Computed values

monoclinic hafnium oxide in P2_1/c, Lu(Hf)–La(Hf), charge -1, spin 1/2, about C1 symmetry, nucleus: O with 1 O at 2.13 Å, 3 Hf at 2.19 to 2.21 Å and 1 Lu at 2.47 Å, 2.13 Å from the atom with the most spin by DD-PBE0 on HSE06 geometries (remark: this charge is never the stable one) -> isotropic hyperfine parameter a for ¹⁷O -68.7 MHz, axial component of the ¹⁷O hyperfine tensor, (A∥ − A_iso)/2 -64.5 MHz, ¹⁷O quadrupole coupling constant -6.02 MHz, atomic spin population (Voronoi partitioning) 0.393 electrons
monoclinic ZrO2 in P21/c, Ti on Zr's site next to Y on Zr's site, charge 0, spin 1/2, about C1 symmetry, nucleus: O with 1 Ti at 1.86 Å, 1 Zr at 2.14 Å and 1 Y at 2.47 Å, 2.33 Å from the atom with the most spin by r2SCAN on HSE06 geometries (remark: a lower, rearranged state exists; in a test radical the isotropic part was over 25% off the all-electron value) -> isotropic hyperfine parameter a for ¹⁷O -38.9 MHz, axial component of the ¹⁷O hyperfine tensor, (A∥ − A_iso)/2 -35.2 MHz
monoclinic gallium oxide, C(O)–C(O), charge +1, spin 1/2, on the O site with 3 Ga at a mean 1.91 Å and the O site with 3 Ga at a mean 1.91 Å, about Ci symmetry, nucleus: O with 4 Ga at 1.87 to 2.05 Å, 2.8 Å from the atom with the most spin, mean of 2 alike by HSE06 hybrid DFT -> isotropic hyperfine parameter a for ¹⁷O 0.33 MHz, axial component of the ¹⁷O hyperfine tensor, (A∥ − A_iso)/2 -5.30 MHz, ¹⁷O quadrupole coupling constant -1.76 MHz, asymmetry parameter η 0.88, atomic spin population (Voronoi partitioning) 0.029 electrons, p-projected spin magnetization within the atom's PAW sphere 0.023 electrons
HZO in Pc, H(i)–Mg(Hf), polar orthorhombic phase, Hf and Zr in alternate (001) planes, charge 0, spin 1/2, about C1 symmetry, nucleus: O with 1 Hf at 2.00 Å, 1 Zr at 2.10 Å and 1 Mg at 2.13 Å, 2.65 Å from the atom with the most spin by r2SCAN on HSE06 geometries (remark: this charge is never the stable one; in a test radical the isotropic part was over 25% off the all-electron value) -> isotropic hyperfine parameter a for ¹⁷O -13.0 MHz, axial component of the ¹⁷O hyperfine tensor, (A∥ − A_iso)/2 -11.8 MHz
alpha-alumina, Hf(Al)–C(Al), charge +1, spin 1/2, about C3 symmetry, nucleus: O with 2 Al at 1.77 to 1.80 Å and 1 Hf at 1.99 Å, 2.65 Å from the atom with the most spin, mean of 3 alike by r2SCAN on HSE06 geometries (remark: this charge is never the stable one; in a test radical the isotropic part was over 25% off the all-electron value) -> isotropic hyperfine parameter a for ¹⁷O -8.01 MHz, axial component of the ¹⁷O hyperfine tensor, (A∥ − A_iso)/2 -3.30 MHz